Calculated properties

Interstitial manganese (Mn_i) in AlAs (in the lowest-lying minimum on its diffusion path) was studied in HSE06 (remark: not checked against measurements), where its isotropic principal value of the elastic dipole (positive if it expands the crystal) (charge +2, Fermi level at the valence band top) equals 6.6 eV. Silver on the silicon site (Ag_Si) in zinc-blende SiC (ground-state configuration in each charge state) was studied in HSE06 (remark: not checked against measurements), where its isotropic principal value of the elastic dipole (positive if it expands the crystal) (charge 0) equals 12.5 eV. Tin on the phosphorus site (Sn_P) in GaP (ground-state configuration in each charge state) was studied in r²SCAN (remark: not checked against measurements), where its isotropic principal value of the elastic dipole (positive if it expands the crystal) (charge -1, Fermi level at the valence band top) equals 8.4 eV.